{"formula": "zinc-blende SiGe", "case": "Co-for-Si substitution (Co_Si), an ordered alloy, charge -2, spin 3/2, about Td symmetry, nucleus: Co with 4 Ge at 2.36 Å, part of the defect and with the most spin", "xc": "r2SCAN on HSE06 geometries", "remark": "transition-metal guests' couplings missed their lab check; the orbital term is left out, and may be large; in a test radical the isotropic part was over 25% off the all-electron value", "isotropic ⁵⁹Co hyperfine coupling a [MHz]": -37.1, "axial ⁵⁹Co hyperfine coupling b (A∥ = a + 2b) [MHz]": 0.00}
{"formula": "diamond cubic Si", "case": "Co interstitial (Coᵢ), charge 0, spin 1/2, about D3d symmetry, nucleus: Co with 6 Si at 2.33 Å, part of the defect and with the most spin", "xc": "DD-PBE0 on HSE06 geometries", "remark": "transition-metal guests' couplings missed their lab check; not HSE06's ground state; the orbital term is left out, and may be large", "isotropic ⁵⁹Co hyperfine coupling a [MHz]": 203, "axial ⁵⁹Co hyperfine coupling b (A∥ = a + 2b) [MHz]": 137}